DFT results

crystal	symmetry	case	functional	remark	result
BaO4	C2/c	-	GGA-PBEsol	-	atomic volume 13.7 A^3/atom
TaPt5	C2/m	(110) surface, 14.1 Å film	mBEEF	-	electronic DOS in a window of about ±0.2 eV centered on the Fermi energy 0.641 states/eV per atom
LuGaC	P21/m	-	GGA-PBEsol	-	computed band gap 0.00 eV
Ti2CoPd	P4/mmm	-	EAM (force field)	-	elastic constant C44 79.67 GPa; Poisson's ratio from the Hill-averaged bulk and shear moduli 0.377; longitudinal wave velocity of the polycrystalline aggregate 5.114 km/s; transverse sound velocity vt of the polycrystalline aggregate 2.272 km/s; Debye temperature from elastic wave velocities 306.9 K
Pt6NiZn2	Fmmm	(0 1 0) surface plane, 11.2 Å thick	r²SCAN	doubtful	surface formation energy 1.72 J/m2
Sc4FeCo3	I4/mmm	cobalt-site rhodium (RhCo) (site 1 of 2), 1 of 12 replaced	HSE	-	electronic DOS in a window of about ±0.4 eV centered on the Fermi energy 0.300 states/eV per atom
TaCo5	Cmmm	(1 0 0) surface plane, 3.6 Å thick	LDA	-	workfunction 4.45 eV
Zr5MoRh4	P4/mmm	(1 1 0) surface plane, 9.3 Å thick	LDA	-	workfunction 4.17 eV
WReSe4	-	2D form	GGA-PBEsol	-	workfunction 4.26 eV
Hf3Ti4C2N5	R3m	-	TM	-	electronic DOS in a window of about ±0.4 eV centered on the Fermi energy 0.334 states/eV per atom
Ta3Ru	P4/mmm	-	mBEEF	-	R(589 nm) 56.57 %; real refractive index (589 nm) 3.464; extinction coefficient at 589 nm 3.461; real refractive index (193 nm) 1.551; extinction coefficient at 193 nm 3.096
MgSn2	R32	magnesium-site manganese (MnMg), 1 of 8 replaced	GGA-PBEsol	doubtful	electronic DOS in a window of about ±0.4 eV centered on the Fermi energy 0.478 states/eV per atom